Computed values

DFT-r2SCAN predicts that V3RuIr2 [P4/mmm] has an interband ε2 (0.5 eV) of 74, an interband ε2 (0.75 eV) of 36, an interband ε2 (1 eV) of 34, an interband ε2 (1.25 eV) of 33, an interband ε2 (1.5 eV) of 36 and an interband ε2 (2 eV) of 39.

r2SCAN+rVV10 predicts that La₄AsP₂S [Imma, no. 74] has an interband ε2 (3 eV) of 6.3 and an interband ε2 (5 eV) of 7.3.

DFT-r2SCAN predicts that BaY₄S₆ [Cmcm, no. 63] has an interband ε2 (0.5 eV) of 5.9, an interband ε2 (0.75 eV) of 3.9, an interband ε2 (1 eV) of 6.7, an interband ε2 (1.25 eV) of 4.8, an interband ε2 (1.5 eV) of 4.3 and an interband ε2 (2 eV) of 2.2.

DFT-r2SCAN predicts that Sc₄RhCu₂Zn [R3̄m, no. 166] has an interband ε2 (3 eV) of 8.6 and an interband ε2 (5 eV) of 10.

r2SCAN+rVV10 predicts that La2IrCl [R-3m] has an interband ε2 (0.5 eV) of 37, an interband ε2 (0.75 eV) of 25, an interband ε2 (1 eV) of 12, an interband ε2 (1.25 eV) of 6.9, an interband ε2 (1.5 eV) of 5.7 and an interband ε2 (2 eV) of 5.3.

DFT-r2SCAN gives Mg₂Pd₄AuSb [R3̄m, no. 166] an interband ε2 (0.5 eV) of 103, an interband ε2 (0.75 eV) of 31, an interband ε2 (1 eV) of 16, an interband ε2 (1.25 eV) of 12, an interband ε2 (1.5 eV) of 11 and an interband ε2 (2 eV) of 8.7.

DFT-r2SCAN predicts that Au₃Sb₂ [Ibam, no. 72] has an interband ε2 (3 eV) of 12 and an interband ε2 (5 eV) of 5.2.

DFT-r2SCAN gives TaAu [P4/nmm, no. 129] an interband ε2 (3 eV) of 12 and an interband ε2 (5 eV) of 12.